{"formula": "Ir2 O6 Pd1", "sg": "No. 150", "xc": "DFT-r2SCAN", "enthalpy of formation [eV/atom]": -0.73}
{"formula": "ordered Ta0.5Nb0.5Rh", "sg": "No. 123", "xc": "DFT-r2SCAN", "principal component of the electric field gradient at the tantalum site [×10²¹ V/m²]": -2.46, "EFG asymmetry (Ta)": 0.00, "Ta quadrupolar coupling constant C_Q (absolute value) [MHz]": 188, "highest NQR transition frequency for Ta [MHz]": 40.4, "principal component of the electric field gradient at the niobium site [×10²¹ V/m²]": -0.44, "EFG asymmetry (Nb)": 0.00}
{"formula": "Ba1 Cr1 Cu1 S3", "sg": "No. 63", "xc": "r²SCAN shifted to the HSE06 gap", "long-wavelength limit of the optical refractive index n_∞": 2.91, "electronic dielectric constant": 8.47, "RI at 589 nm": 2.92, "long-wavelength refractive-index anisotropy": 0.415, "birefringence (λ = 589 nm)": 0.574, "E_onset (direct absorption, α = 1/μm) [eV]": 1.20}
{"formula": "Ag1 Ni6 W1", "sg": "No. 123", "xc": "DFT-r2SCAN", "avg. Bader vol. (W) [Å^3]": 13.2, "avg. Bader vol. (Ni) [Å^3]": 11.1, "avg. Bader vol. (Ag) [Å^3]": 14.7}
{"formula": "C8H12Br4", "sg": "No. 14", "xc": "r²SCAN with spin–orbit coupling", "spin splitting of the valence band [meV]": 0.00, "valence-band linear Rashba/Dresselhaus spin-splitting coefficient [eV Å]": 0.00, "conduction-band spin splitting [meV]": 0.00, "conduction-band spin-splitting coefficient α [eV Å]": 0.00}
{"formula": "Al2 Au1 Mg8", "sg": "No. 71", "xc": "DFT-r2SCAN", "Au 5d orbital occupancy per atom": 9.8, "centre of gravity of the occupied Au 5d states with respect to the Fermi energy [eV]": -5.33, "Al 3p orbital occupancy per atom": 3.8, "centre of gravity of the occupied Al 3p states with respect to the Fermi energy [eV]": -2.48}
{"formula": "Ir1 Mn3 Nb2", "sg": "No. 194", "xc": "DFT-r2SCAN", "enthalpy of formation [eV/atom]": -0.29}
{"formula": "Mg4 Sc1 Y1", "sg": "No. 216", "xc": "DFT-r2SCAN", "Im ε_inter at ħω = 3 eV": 10, "Im ε_inter at ħω = 5 eV": 6.3}
{"formula": "Rb2Co(H2P2O7)2·2H2O", "sg": "No. 2", "xc": "r²SCAN+U", "P 3p orbital occupancy per atom": 1.1, "normalized first moment of the occupied P 3p projected density of states about the VBM [eV]": -6.26, "O 2p orbital occupancy per atom": 5.0, "normalized first moment of the occupied O 2p projected density of states about the VBM [eV]": -3.94}
{"formula": "Ag2NiPdF6", "sg": "P-1", "xc": "r²SCAN+U", "electron mass 11° off the [1−10] direction [m₀]": 5.4, "electron mass 8° off the [111] direction [m₀]": 15, "electron mass 11° off the [10−1] direction [m₀]": 26}
{"formula": "Rb1 Rh1 S3 U1", "sg": "No. 63", "xc": "DFT-r2SCAN", "centre of gravity of the occupied U 5f states with respect to the Fermi energy [eV]": -1.01, "S 3p orbital occupancy per atom": 4.4, "centre of gravity of the occupied S 3p states with respect to the Fermi energy [eV]": -3.60}
{"formula": "Rb3LiCe2Se6", "sg": "C2/m", "xc": "r²SCAN+rVV10", "Ce–Se nearest-neighbor distance [Å]": 2.86, "Li–Se nearest-neighbor distance [Å]": 2.94, "Rb–Se nearest-neighbor distance [Å]": 3.38}